Simulation summary

We ran revTPSS on BiAg6SbO8 (R3) (keeping the Ag6BiAsO8 lattice) and found that its density of states within about 0.4 eV of the Fermi level is 0.334 states/eV per atom.
When Kr (P6_3/mmc) is calculated with vdW-DF3-opt1, the calculated band gap is 7.05 eV. When Kr (solid, Fm-3m) is measured, the band gap is 11.7 eV.
We ran DFT (r2SCAN) on Na2ScBiSe2S2 (P2/m) and found that its hole mass (harmonic mean over directions) is 0.443 m_e and its median energy of the optical transitions is 4.599 eV.
We ran HSE06+D3 on C4H10N4O2 (P-1) (under an applied pressure of 2 GPa) and found that its longest distance from N to its first shell of neighbours is 1.021 Å and its change in volume is -9.702 %.
We ran TASK on CuSr2O2I (R-3m) (-2.4% equibiaxial strain in (0001)) and found that its calculated band gap is 3.46 eV.
We ran DFT (r2SCAN) on ZrPt6Al (P4/mmm) and found that its lattice constant a is 3.972 Å, its lattice constant c is 7.860 Å, its density is 17.25 g/cm³ and its mean distance to the nearest neighbour is 2.771 Å.
When the titanium tungsten arsenide TiWAs2 (Pmc2_1) is calculated with hybrid DFT (HSE06), the density of states within about 0.2 eV of the Fermi level is 0.269 states/eV per atom.
We ran HSE12s on Fe6Pt3PdNi2 intermetallic (P4/mmm) and found that its density of states within about 0.4 eV of the Fermi level is 0.382 states/eV per atom, its spin polarisation near the Fermi level is -47.14 % and its largest spin moment on one atom is 3.627 μB.
When HfNi7 intermetallic (P-6m2) is calculated with SCAN (remark: doubtful: it includes the strain energy of another functional's geometry), the formation energy is -0.14 eV/atom.
We ran DFT (PBEsol) on MnFe3PtNi3 intermetallic (Cm) (remark: not the ground state) and found that its formation energy is 0.02 eV/atom.
When Ge2H6Zn (P2_1/c) is calculated with hybrid DFT (HSE06) (remark: doubtful: it includes the strain energy of another functional's geometry), the formation energy is 0.17 eV/atom.
We ran r2SCAN+D3(BJ) on LiAgGa2Se4 (I-4) and found that its volume is 23.6 Å³/atom.